First-principles data

1. In3CuAgNi3 [Pmm2], lattice parameters set to Ni3AgCuAl3 values: TM density of states within about 0.2 eV of the Fermi level 0.425 states/eV per atom